First-principles data

double perovskite barium magnesium rhenium oxide, (110) surface plane, 2 O termination above Ba$_{2}$MgReO$_{2}$ / r²SCAN / direction-averaged surface stress (tensile positive) 0.3 N/m
Ag$_{2}$CdSnTe$_{2}$Se$_{2}$ [No. 42], (010) surface plane, half a layer of Ag$_{2}$Te$_{2}$ termination above CdSnSe$_{2}$ / r2SCAN+rVV10 / direction-averaged surface stress (tensile positive) 0.4 N/m
Li$_{7}$Sn$_{2}$ [No. 65], (010) surface plane, Sn termination above Li / r²SCAN / direction-averaged surface stress (tensile positive) -0.4 N/m
Sc$_{3}$Mg$_{3}$Rh$_{2}$ [No. 189], (10-10) surface plane, half a layer of ScMg termination above Mg / r²SCAN / direction-averaged surface stress (tensile positive) 0.3 N/m
Mg$_{2}$Au [No. 62], (001) surface plane, Mg termination above Au / r²SCAN / direction-averaged surface stress (tensile positive) 0.5 N/m
Ba$_{3}$Sc$_{2}$Cr$_{2}$As$_{2}$O$_{5}$ [No. 139], (103) surface plane, half a layer of Ba termination above As / r²SCAN / direction-averaged surface stress (tensile positive) 0.8 N/m
Sc$_{2}$Ni$_{2}$In [No. 127], (110) surface plane, half a layer of In termination above Sc / r²SCAN / direction-averaged surface stress (tensile positive) 1.3 N/m
thorium tetraboride [No. 127], (211) surface plane, B termination above B and ThB$_{4}$ / r²SCAN / direction-averaged surface stress (tensile positive) 2.0 N/m
hexagonal Ni2In [P63/mmc], (11-20) surface, ending in Ni2In over Ni2In / r²SCAN / direction-averaged surface stress (tensile positive) 4.7 N/m
C22H18CuN10O14S4 [P-1], (10-1) surface, ending in 2 H (out of OH2) over S, C, O (out of OH2) and C / r2SCAN+rVV10 / direction-averaged surface stress (tensile positive) 0.0 N/m
Ag$_{4}$P$_{2}$S$_{7}$ [No. 15], (11-1) surface plane, Ag termination above S / r²SCAN / direction-averaged surface stress (tensile positive) -0.4 N/m
Pd3Te4 [C2/m], (20-1) surface, ending in Te over Pd / r²SCAN / direction-averaged surface stress (tensile positive) 1.1 N/m
Nb$_{2}$NiP [No. 11], (100) surface plane, NiP termination above 2 Nb / r²SCAN / direction-averaged surface stress (tensile positive) 2.2 N/m
MoSi [No. 129], (100) surface plane, MoSi termination above MoSi / r²SCAN / direction-averaged surface stress (tensile positive) 2.3 N/m
MgRuO$_{4}$ [No. 13], (001) surface plane, half a layer of O termination above half a layer of O, O, MgRu, O, O, O and O / r²SCAN / direction-averaged surface stress (tensile positive) -0.4 N/m
Bi$_{2}$OS$_{2}$ [No. 36], (150) surface plane, BiS termination above Bi / r²SCAN / direction-averaged surface stress (tensile positive) -0.1 N/m